We ran r²SCAN on r²SCAN+rVV10 geometries on a surface Ru atom (bonded to O and 9 Ru, and to 2 C of the adsorbate; 0.9 Å below the adsorbate-free surface's top heavy atom) beside intact adsorbed CoCp(CO)2 on Ru(0001) slab with an ordered (2×2) overlayer of O adatoms in threefold hcp positions (¼ monolayer) (adsorbate coverage of 0.99 per nm²) and found that its ground-state q_Bader(Ru) is 0.40 e and its q_Bader(Ru) with the core hole (hole charge included) is 0.06 e.
When a surface Ru atom (bonded to 6 Al and 4 Ru, and to N of the adsorbate; level with the adsorbate-free surface's top heavy atom; one of 2 alike) beside reacted NF3 (split into N (on Al and Ru) and 3 × F (on Al and Ru)) on bare RuAl(110) (coverage 1.00 per nm²) is calculated with r²SCAN on r²SCAN+rVV10 geometries (remark: other products may be lower), the ground-state q_Bader(Ru) is -1.07 e and the q_Bader(Ru) with the core hole (hole charge included) is -1.07 e.
We ran r2SCAN on an extra Ru atom in amorphous Ta2O5 (charge 0, mean over cells) (remark: a learned potential made the glass) and found that its Bader atomic charge of Ru at the migration starting point is 0.61 e, its M_tot (initial state of migration) is 0 Bohr magnetons, its nearest-neighbor distance of Ru in the initial state of migration is 2.03 angstrom and its initial-state strain energy of the glass matrix for migration is 2.49 eV.